DFT results

| formula | symmetry | method | atomic volume [Å3/atom] |
|---|---|---|---|
| SnCaNa2STe3 | Cm, #8 | r2SCAN meta-GGA | 37 |
| Ca2PtAu | Amm2 | PET-OMat-S (machine-learned potential) | 24 |